When Li on Al's site next to Si on Al's site in wurtzite AlN (space group P63mc) (charge 0, spin 1/2, about C1 symmetry, nucleus: N with 4 Al at 1.89 to 1.90 Å, 2.88 Å from the atom with the most spin) is calculated with HSE06, the nitrogen-14 hyperfine interaction tensor eigenvalue closest to zero is 1.23 MHz, the ¹⁴N principal hyperfine coupling constant (middle by magnitude) is 1.27 MHz, the largest-magnitude principal value of the ¹⁴N hyperfine tensor is 8.65 MHz and the core-polarization contribution to the ¹⁴N isotropic hyperfine coupling constant is -2.29 MHz. When the elementary step Si3H8(ads) + Br(ads) → SiH3SiH2SiH2(ads) + HBr(ads) on tetragonal MoSi2(110) (Mo/Si termination) is calculated with harmonic transition-state theory on rev-vdW-DF2 (remark: this method missed its lab check on barriers; an adsorbate has partly split), the base-10 logarithm of the per-site forward rate constant in s⁻¹ at 200 °C and unit coverages is 1.4, the base-10 logarithm of the per-site forward rate constant in s⁻¹ at 300 °C and unit coverages is 3.5 and the base-10 logarithm of the per-site forward rate constant in s⁻¹ at 400 °C and unit coverages is 4.9. When the vacancy–Lu complex (Vac_O–Lu_Hf) in monoclinic HfO2 (charge 0, spin 1/2, on the O site with 3 Hf at a mean 2.08 Å, about C1 symmetry, nucleus: O with 3 Hf at 2.05 to 2.11 Å, 2.11 Å from the atom with the most spin) is calculated with PBEsol on HSE06 geometries, the a_iso(¹⁷O) is -4.33 MHz, the ¹⁷O anisotropic HFCC A_aniso (A∥ = A_iso + 2A_aniso) is -2.82 MHz and the net spin within the atom's Voronoi cell is 0.048 electrons. We ran r2SCAN on a Ga atom (bonded to 5 O at 1.89 to 2.02 Å) in amorphous phase of In-Ga-Zn-O with 2:3:1 cation stoichiometry (defect-free, quenched sample 3) (remark: such values missed their lab check; a learned potential made the glass) and found that its C_Q(⁷¹Ga) is 15.0 MHz and its EFG tensor asymmetry is 0.52. When Ta diffusing by the vacancy mechanism in AlSc (space group Pm-3m, No. 221) (on Al's site, paired with a vacancy of Al) is calculated with r2SCAN, the net Bader charge of the Ta atom in the transition state is -1.39 e, the magnetic moment of Ta at the transition state is 0 Bohr magnetons, the relaxation volume ΔV_rel at the transition state is 13.4 Å^3, the shortest Ta–Sc separation in the transition-state geometry is 2.88 angstrom and the shortest Ta–Al separation in the transition-state geometry is 2.97 angstrom. When the Y–Ti complex (Y_Hf–Ti_Hf) in ZrHfO4 (space group Pc, No. 7) (polar orthorhombic phase, Hf and Zr in alternate (001) planes, charge 0, spin 1/2, about C1 symmetry, nucleus: Ti with 7 O at 1.87 to 2.35 Å, part of the defect, 2.14 Å from the atom with the most spin) is calculated with DD-PBE0 on HSE06 geometries (remark: transition-metal guests' couplings missed their lab check; a lower, rearranged state exists; much of the isotropic part may be the PAW potential's error; the orbital term is left out, and may be large), the isotropic part of the ⁴⁷Ti hyperfine tensor is 3.29 MHz. When a shorted capacitor of polar (Pca21) Hf0.5Zr0.5O2 (001) on Ti-ended TiN(111) and under Ir(111) (8 cation planes thick, ordered alloy, rock-salt TiN and fcc Ir strained to fit the film, abrupt single-domain model, polarization counted from cubic fluorite, polarized away from the top interface, at the interface that the polarization points toward) is calculated with r2SCAN+rVV10 (remark: not checked against measurements; the top electrode is strained by up to 6.9%; the film became distorted at an interface; the film reconstructed here), the Zr(film)–Ti(electrode) contacts per unit interface area is 13.9 per nm², the closest Zr(film)···Ti(electrode) contact is 2.91 angstrom and the mean separation of film Zr and electrode Ti atoms in contact across the interface is 3.39 angstrom. When the gas-phase ion-pair formation e⁻ + MoCl4(NMe2) → MoCl4⁻ + NMe2⁺ (rearranged) + e⁻ is calculated with r2SCAN-D4//ωB97X-D3(BJ) (remark: not checked against measurements), the thermodynamic threshold energy at 0 K is 5.27 eV. We ran B3LYP-D4/C-PCM on the third intermediate in the aqueous cleavage of the Si-N bond of Si(NHSiH3)(OH)2-NHSiH3 (a cluster model of silicon nitride) by acid hydrolysis with H3O⁺ (3 further explicit waters, etchant at 1 mol/L, associative path; at this point: adduct) and found that its silicon–nitrogen separation along the bond to the leaving group is 1.766 angstrom. When randomly distributed substitutional Mg on Al sites in AlNi (space group Pm-3m, No. 221) (6.1 per 100 lattice sites, or 12% of the Al sites) is calculated with r2SCAN on PBEsol geometries, the N(E_F) is 0.44 states/(eV atom). When a C atom (bonded to H, 2 C and Ru; one of 5 alike) of intact adsorbed RuCpEt(CO)2 on bare (111)-oriented copper surface (coverage 1.14 per nm²) is calculated with r2SCAN on r2SCAN+rVV10 geometries, the net Bader charge of the carbon atom in the ground state is -0.12 e and the highest minus lowest initial-state C 1s core-level shift (CLS) among like atoms is 0.10 eV. When O interstitial in amorphous In-Ga-Zn-O (In:Ga:Zn = 2:1:3) (at a site where it rests at charge 0 as a peroxide ion, with O bonded to Ga at 1.91 Å, In at 2.38 Å, and O bonded to Zn at 2.01 Å, Zn at 2.02 Å, Zn at 2.15 Å, Fermi level at the conduction band minimum, against ½O2) is calculated with HSE06 (remark: a learned potential made the glass; not checked against measurements, and a related check on crystals missed; one site in one model; includes a lasting rearrangement of the glass), the ΔE_f (charge -2) is -0.68 eV. We ran r2SCAN on an O atom (bonded to 2 Ga and 1 Zn; 2.33 Å from the defect) at an O vacancy with one H 4.4 Å away (charge +1; as H on metal; the missing O was bonded to 2 Ga and 1 Zn; the metals nearest to the vacant site are Ga at 1.8 Å, Ga at 2.0 Å, Zn at 2.7 Å, Zn at 2.9 Å and Zn at 3.2 Å) in amorphous phase of InGaZnO4 (3 K/ps quench) (remark: such values missed their lab check; a learned potential made the glass; the sign means little, as η is near 1) and found that its C_Q (e²qQ/h) of ¹⁷O is 5.45 MHz and its EFG tensor asymmetry is 0.96. When CH2 adsorbed on Rh(111) precovered with 1.9 acac per nm² (1.57 nm² cell, acac: acetylacetonate) is calculated with rev-vdW-DF2, the net charge of the adsorbed species by Bader analysis is -0.27 e, the adsorption-induced work function change is -0.06 eV and the upper end of the adsorbate's harmonic vibrational spectrum is 2939 1/cm. We ran HSE06 (relaxed in HSE06) on the molecular O2 interstitial defect in amorphous InGaO (In/Ga = 1/5) (Fermi level at the conduction band minimum, against O2 gas) (remark: a learned potential made the glass; not checked against measurements, and a related check on crystals missed; without dispersion) and found that its standard deviation of the formation energy across sites adjacent to voids in charge state 0 is 0.29 eV, its standard deviation of the formation energy across sites adjacent to voids in charge state -1 is 0.32 eV and its standard deviation of the formation energy across sites adjacent to voids in charge state -2 is 0.33 eV. We ran HSE06 on the Zr–S complex (Zr_Si–S_O) in alpha-quartz SiO2 (in its lowest form at each charge) (remark: the supercell may bias an open shell's anisotropy; depends on the cell's size; not checked against measurements) and found that its defect level E(+2/+1) − E_v, hydrostatic strain with ΔV/V₀ = -1.5% is 1.513 eV, its defect level E(+2/+1) − E_v, hydrostatic strain with ΔV/V₀ = +1.5% is 1.439 eV, its CTL (+2/+1) referenced to the valence band edge, -2% in-plane biaxial strain on (001) is 1.473 eV, its CTL (+2/+1) referenced to the valence band edge, +2% in-plane biaxial strain on (001) is 1.479 eV, its defect level E(+2/+1) − E_v in the most stable orientation, uniaxially stressed along [100] to -1% strain is 1.470 eV and its defect level E(+2/+1) − E_v in the most stable orientation, uniaxially stressed along [100] to +1% strain is 1.541 eV. We ran r2SCAN on the hcp Ru(0001) / Nb-terminated A15 Nb3Al(001) junction (listed from the bottom up, matched at 17:4 surface cells, strained by up to 1.6%, each crystal's close-packed rows turned from the last one's by 7°) (remark: an idealized interface; the two crystals' first layers interlock) and found that its interface plane spacing, Ru (lower) / Nb3Al (upper) is 0.42 angstrom. We ran r2SCAN on an O atom (bonded to 3 Ga; 2.86 Å from the defect) at an O vacancy with one H 2.3 Å away (charge -1; as H on metal; the missing O was bonded to 3 Ga; the metals nearest to the vacant site are Ga at 1.0 Å, Ga at 1.7 Å, Ga at 3.0 Å, Ga at 3.5 Å and Ga at 3.6 Å) in amorphous Ga2O3 (remark: not checked against measurements; a learned potential made the glass; metals trap two of the electrons; includes a lasting rearrangement of the glass; without the cell's charged background, about 0.2 eV higher per unit of positive charge; with the core hole its sign may differ) and found that its initial-state O 1s binding energy relative to the average for oxygen in the defect-free film is -0.25 eV and its O 1s binding energy shift in the initial-state approximation, relative to the same atom without the defect is 0.29 eV. We ran r2SCAN ΔSCF on HSE06 geometries on an O atom (bonded to 4 In at 2.10 to 2.17 Å; 3.0 Å from the defect's centre; 2.4 Å into the amorphous In2O3 from the interface) at an O vacancy with added N (charge -1; at the interface) in a stack of bilayer of a-HfO2 on top of a-In2O3 (remark: atoms' shifts narrowly missed their lab check; one small model of the interface) and found that its ΔBE (O 1s, same atom, with defect minus without) is -0.25 eV. We ran PBEsol on HSE06 geometries on Hf on C's site in C (space group Fd-3m) (charge -1, spin 1/2, about D2d symmetry, nucleus: C with 4 C at 1.51 to 1.54 Å, 5.07 Å from the atom with the most spin, mean of 8 alike) and found that its carbon-13 contact hyperfine coupling is 8.33 MHz, its b(¹³C) (where A∥ = a + 2b) is -0.06 MHz and its net spin within the atom's Voronoi cell is 0.003 electrons. We ran harmonic transition-state theory on optB88-vdW//rev-vdW-DF2 on the reaction Cu(cyclo[CH2CH2CHCHCH2CHCHCH])* → Cu* + cyclo[CH2CH2CHCHCH2CHCHCH]* on Al/Cu-terminated η2-CuAl(001) (axes b < c < a) (remark: the same calculation in rev-vdW-DF2 missed its lab check on barriers; the saddle has no imaginary mode on a rigid slab) and found that its log10 k_f(200 °C) in s⁻¹ is 10.0, its log10 k_f(300 °C) in s⁻¹ is 10.2, its log10 k_f(400 °C) in s⁻¹ is 10.3 and its common logarithm of the rate constant of the back reaction in s⁻¹ per site, at 300 °C and unit coverages is 9.3. When the protonolysis reaction ZrClI3(g) + HI(g) → ZrI4(g) + HCl(g) is calculated with transition-state theory with Eckart tunneling on r2SCAN-D4//ωB97X-D3(BJ) (remark: the same calculation in ωB97M-V missed its lab check on rates), the log10 of the high-pressure-limit rate constant (cm³ molecule⁻¹ s⁻¹) at 100 °C is -17.5, the log10 of the high-pressure-limit rate constant (cm³ molecule⁻¹ s⁻¹) at 200 °C is -16.6, the log10 of the high-pressure-limit rate constant (cm³ molecule⁻¹ s⁻¹) at 300 °C is -16.0 and the log10 of the high-pressure-limit rate constant (cm³ molecule⁻¹ s⁻¹) at 400 °C is -15.6. When a C atom (bonded to 3 H and O; C-O 1.47 Å; one of 2 alike) of intact adsorbed SiPh(OMe)3 on amorphous Al2O3 with 7.2 OH groups/nm² (coverage 0.45 per nm²) is calculated with r2SCAN ΔSCF on r2SCAN+rVV10 geometries (remark: its lab check passed, but had no case like this; one small patch, and a learned potential made the glass; the surface is metastable, as it has a lower form), the E_B(C 1s) (adsorbate-free surface E_vac = 0, calibrated to one experimental line) is 292.10 eV. We ran HSE06 on vanadium replacing Hf in 1T-HfS2 (remark: less sure for a partly filled d or f shell; a charge may not be stable; this method missed its lab check) and found that its (-1/-2) defect level above the top of the valence band is 1.77 eV and its (-1/-2) defect level below the bottom of the conduction band is 0.09 eV.